Computed values

lone S ad-atom on Cu(111) by transition-state theory on PBEsol with r2SCAN+rVV10's prefactor (remark: the same calculation in r2SCAN+rVV10 missed its lab check on barriers) => rate per path of hopping in the easiest direction (25 °C) 7.9e+09 s⁻¹, rate per path of hopping in the easiest direction (100 °C) 2.8e+10 s⁻¹, rate per path of hopping in the easiest direction (250 °C) 1.2e+11 s⁻¹
gas-phase reaction GaCl3(OH2) → GaCl3 + H2O by a collision-limit estimate on ωB97M(2)//PBE0-D3(BJ) (remark: not checked against measurements) => log10 of an upper bound on the high-pressure rate constant in s⁻¹ (200 °C) 7.9, log10 of an upper bound on the high-pressure rate constant in s⁻¹ (300 °C) 9.3, log10 of an upper bound on the high-pressure rate constant in s⁻¹ (400 °C) 10.3
Ir [Fm-3m, #225], Cu randomly substituted for Ir, c = 2.9/100 per lattice site by PBEsol => shortest distance from Cu to the nearest Cu 2.62 Å, shortest distance from Cu to the nearest Ir 2.68 Å, shortest distance from Ir to the nearest Ir 2.67 Å
amorphous Al2O3 film surface with an areal OH density of 7.2/nm², reaction CHO2* + H2 → HCOOH + H* at a full inhibitor layer of HCOOH (bound by HCOOH + OH* → CHO2* + H2O; 4.5 per nm²), 1.11 nm² supercell, gas pressure 10 Pa by transition-state theory on r2SCAN+rVV10 (remark: this method missed its lab check on layers' densities and losses; one patch of a glass that a learned potential made; the slab has a lower form) => Arrhenius activation energy of the reaction from the adsorbed state (250 °C) 1.44 eV, log10 of the prefactor of the reaction from the adsorbed state in s⁻¹ (250 °C) 11.0, log10 of the rate constant of the reaction from the adsorbed state in s⁻¹ (250 °C) -2.9, log10 of the reverse rate constant in s⁻¹ (250 °C) 11.7, Arrhenius activation energy of desorption of the gaseous product (250 °C) 0.97 eV, log10 of the prefactor of desorption of the gaseous product in s⁻¹ (250 °C) 17.1
gas-phase dissociative ionization e⁻ + SiMe3(nPr) → SiMe3 + nPr⁺ (rearranged) + 2 e⁻ by ωB97M-V//ωB97X-D3(BJ) (remark: not checked against measurements) => thermochemical threshold energy at 0 K 10.95 eV
otherwise H-covered Si(110), reaction Br* + H* → HBr(g) (recombinative desorption) at two bonded surface atoms (Si-Br and Ge-H), 1.25 nm² cell by transition-state theory on RPBE//r2SCAN+rVV10 (remark: r2SCAN+rVV10 missed its lab check on barriers; the products lie above the transition state) => log10 of the rate constant of crossing the barrier in s⁻¹ (400 °C) -1.9, log10 of the rate constant of crossing the barrier in s⁻¹ (600 °C) 1.6, log10 of the rate constant of crossing the barrier in s⁻¹ (800 °C) 3.9, log10 of the rate constant of crossing the barrier in s⁻¹ (1000 °C) 5.4
bare Ge(100) in the p(2×2) buckled-dimer reconstruction, surface Ge atom (bonded to 3 Ge, and to Br of the adsorbate; 0.5 Å below the adsorbate-free surface's top heavy atom) beside reacted HBr (split into Br (on Ge) and H (on Ge)), 0.78 nm⁻² coverage by r2SCAN+rVV10 (remark: other products may be lower) => shortest bond length Ge-Ge 2.46 Å, longest bond length Ge-Ge 2.51 Å, bond length Ge-Br (to the adsorbate) 2.35 Å
amorphous indium zinc oxide with an atomic In:Zn ratio of 1:3, O atom (bonded to 4 Zn; 2.93 Å from the defect) at interstitial H (charge -1; as H on metal; nearest metals Zn at 1.7 Å, Zn at 1.7 Å, Zn at 2.5 Å, Zn at 2.7 Å and Zn at 2.8 Å) by r2SCAN (remark: such values missed their lab check; a learned potential made the glass; usually not the lowest form at this charge) => quadrupole coupling C_Q of ¹⁷O -2.48 MHz, field-gradient asymmetry η 0.59
amorphous In-Ga-Zn oxide (In:Ga:Zn = 1:1:4), In atom (neighbours O at 2.09, 2.11, 2.11, 2.16 and 2.22 Å; nearest metal Zn at 2.96 Å; 4.81 Å from the defect) at an O vacancy holding one H (charge 0; as H on metal; the missing O was bonded to 1 Ga and 2 Zn; nearest metals Ga at 1.8 Å, Zn at 1.9 Å, Zn at 2.1 Å, Zn at 3.2 Å and Zn at 3.2 Å) by HSE06 on r2SCAN geometries (remark: a learned potential made the glass; this form is never the stable one in HSE06) => net s spin on the atom (in its PAW sphere) 0.003 electrons, net p spin on the atom (in its PAW sphere) 0.002 electrons, net d spin on the atom (in its PAW sphere) 0.001 electrons
C [Fd-3m, #227], Mn_i defect, minimum-energy geometry along the jump path by HSE06 (remark: a doubtful electronic state; the same calculation in r2SCAN missed its lab check) => lowest principal value of the elastic dipole (positive if it expands the crystal) (charge +1, Fermi level at the valence band top) 30.2 eV, middle principal value of the elastic dipole (positive if it expands the crystal) (charge +1, Fermi level at the valence band top) 50.6 eV, highest principal value of the elastic dipole (positive if it expands the crystal) (charge +1, Fermi level at the valence band top) 50.6 eV
bare Mo(110), one impact of a neutral 5 eV F atom, incident along the normal, aimed at a point 0.1 Å from the highest Mo atom, on a line that passes 0.10 Å from Mo at the top and 1.47 Å from Mo 2.1 Å below the top, slab at 0 K by r2SCAN molecular dynamics (remark: the total energy wasn't well conserved; one trajectory, not a mean) => greatest recoil energy of any of the slab's Mo atoms 3.48 eV
vacancy-compensated Al-doped Pca2₁ ZrO2 (Al on 12.5% of cation sites, vacancies on 3.12% of O sites) with the dopants filling adjacent cation planes normal to b in turn, fully relaxed Zr28Al4O62 supercell by HSE06 (remark: not checked against measurements; the polar phase is strongly distorted) => computed band gap (counting any defect levels) 5.32 eV
polar orthorhombic (Pca21) HfO2 with Pb on 9.38% of the cation sites and compensating vacancies on 4.69% of the O sites, stress-free, one quasi-random Hf29Pb3O61 cell, single domain, axis 1 the long one and 3 along the polarization as counted from fluorite by r2SCAN+rVV10 (remark: not checked against measurements) => piezoelectric constant e33 -1.50 C/m², piezoelectric constant e31 -1.98 C/m², piezoelectric constant e32 -2.06 C/m², piezoelectric constant e15 -0.33 C/m², piezoelectric constant e24 0.49 C/m²
ZnCl(OH)⁻(g) → Zn(OH)⁻(g) + Cl(g) by ωB97M-V//ωB97X-D3(BJ) (remark: not checked against measurements) => dissociation energy at 0 K 3.61 eV
a-In–Ga–Zn–O with cation ratio In:Ga:Zn = 2:2:1, Zn atom (bonded to 4 O at 1.97 to 2.04 Å), melt-quench model no. 5, without defects by LAK on r2SCAN geometries (remark: such values missed their lab check; a learned potential made the glass) => quadrupole coupling C_Q of ⁶⁷Zn -11.4 MHz
gaseous AsHEt, name: ethylhydridoarsenic by ωB97M-V//ωB97X-D3(BJ) => adiabatic ionization energy 7.87 eV
two-atom system of uncharged H and Ir in free space, lowest state found, referenced to the free atoms by scalar-relativistic MP2 (remark: not checked against measurements) => interaction energy (0.3 Å apart) 512.0 eV, interaction energy (0.35 Å apart) 352.1 eV, interaction energy (0.4 Å apart) 249.2 eV
polar orthorhombic (Pca21) ZrO2 with Gd on 6.25% of the cation sites and compensating vacancies on 1.56% of the O sites, (001) film at -1% biaxial strain, one quasi-random Zr30Gd2O63 cell, single domain, axis 1 the long one and 3 along the polarization as counted from fluorite by LDA (remark: not checked against measurements; functionals disagree widely) => piezoelectric constant e33 0.80 C/m²
am-HfO2 with a surface OH concentration of 6.7 per nm², S atom (in ClOS; bonded to O and Cl, and to O of the surface; accepting an H bond from O) of reacted SOCl2 (split into ClO2S (with O from the slab, on Hf) and Cl (on Hf)), 0.84 nm⁻² coverage by r2SCAN ΔSCF on r2SCAN+rVV10 geometries (remark: not checked against measurements; one small patch, and a learned potential made the glass; other products may be lower; less sure, as electrons probably drifted into a level that the hole pulls down) => core-level S 2p3/2 binding-energy shift (relative to S bonded to O and 2 Cl in gaseous SOCl2) -2.94 eV, final-state (screening) part of the S 2p3/2 shift (relative to S bonded to O and 2 Cl in gaseous SOCl2) -1.41 eV
clean Ru(0001), reaction HfCl4 → HfCl3* + Cl* (dissociative adsorption), in-plane supercell area 1.01 nm² by RPBE//r2SCAN+rVV10 (remark: r2SCAN+rVV10 missed its lab check on barriers) => activation barrier (from the adsorbed state) 0.11 eV, transition-state energy (relative to the separated reactants) -0.49 eV, reverse barrier 0.04 eV
Zr(NMe2)4 adsorbed on bare Co(0001), non-dissociative adsorption, θ = 0.68 nm⁻² by vdW-DF2 => shortest bond from adsorbate Zr to surface Co 2.99 Å
hydroxylated monoclinic ZrO2(-111) with 4.5 bridging OH nm⁻², H2 adsorbed on a full inhibitor layer of (dimethylamino)trimethylsilane (bound by SiMe3(NMe2) + H* → SiC3H9* + C2H7N; 3.0 per nm²), in-plane cell area 1.33 nm² by transition-state theory on r2SCAN+rVV10 (remark: this method missed its lab check on layers' densities and losses) => log10 of the prefactor of molecular desorption in s⁻¹ (250 °C) 10.9, log10 of the rate constant of molecular desorption in s⁻¹ (150 °C) 11.6, log10 of the rate constant of molecular desorption in s⁻¹ (250 °C) 11.5, log10 of the rate constant of molecular desorption in s⁻¹ (350 °C) 11.3, log10 of the rate constant of molecular desorption in s⁻¹ (450 °C) 11.3
O-vacancy defect in an a-In-Zn-O film composition of In:Zn = 5:1 (atomic), 174-atom model no. 6, EF = E_CBM, chemical potential from ½O2 by r2SCAN (remark: a learned potential made the glass; not checked against measurements) => formation energy at the most stable site (charge +2) 1.31 eV, formation energy at the most stable site (charge 0) 2.97 eV
InGaZnO4 quenched into the amorphous state at 270 K ps⁻¹, O atom (neighbours Zn at 1.98 Å (which has 4 O), Zn at 2.18 Å (4 O), In at 2.21 Å (6 O), In at 2.25 Å (6 O); 1.75 Å from the defect) at an O vacancy holding one H (charge +1; as H on metal; the missing O was bonded to 1 In, 1 Ga and 2 Zn; nearest metals Ga at 1.9 Å, Zn at 2.0 Å, In at 2.1 Å, Zn at 2.6 Å and Ga at 3.5 Å) by LAK ΔSCF on r2SCAN geometries (remark: not checked against measurements; a learned potential made the glass; without the cell's charged background, about 0.2 eV higher per unit of positive charge) => core-level O 1s binding-energy shift (relative to its element's mean in the defect-free film) -0.32 eV